RPBE predicts that diffusion of the pair of substitutional Si and a vacancy on Al sites along the (101)[010] symmetric tilt grain boundary in θ-CuAl2 (remark: not checked against measurements; a lower structure of the clean boundary exists) has a segregation energy relative to the same defect in bulk CuAl₂ (negative = favourable) of -0.50 eV.